Computed values

- rocksalt CaS [Fm-3m]: r²SCAN formation energy -2.47 eV per atom; vs measured: formation enthalpy -114.3 kcal/mol (298 K)
- W strained −1% glide, +1% normal: VASP (PBE) with frozen cores unstable fault energy 2.08 J/m², tetragonal shear modulus C′ 156 GPa, Peierls stress 1.14 GPa
- PtIn$_{2}$ (C$_{1}$) structure at a richness in indium of 0.15: our DFT code (PBE, five facets) share of the leading facets 56.3 %
- tantalum-doped WS$_{2}$ with a dopant concentration of 10^19 cm⁻³, grown at 525 °C with anion share 0.6 and a hydrogen partial pressure of 10^0 bar: VASP (PBEsol with hybrid band edges) (remark: hydrogen from H2 or its compound with the anion, whichever gives it the lower chemical potential) log10 of the holes per cm³ 17.64, acceptor level 0.203 eV, log10 of the compensating charge per cm³ 12.9, supersaturation -0.430 eV
- SiC: 4H-SiC with 1 C, 1 O and 1 P added, in charge state −1, structure 5d3a17: our DFT code (PBEsol) energy from the start -0.15 eV
- Pt3Sn/Ru(0001) at +2% strain, 200 °C: RPBE adsorption energies and vibrations in a desorption rate by detailed balance desorption temperature 192 K
- SrCaPd2 [Fm-3m]: r²SCAN volume 23.5 Å³ per atom
- Sb in −1.5% strained Ge(001) in the presence of H (Δμ = −0.365 eV): r²SCAN surface energy 0.786 J/m², clearing potential -0.632 eV, distance to a phase boundary 0.27 eV, segregation energy -1.78 eV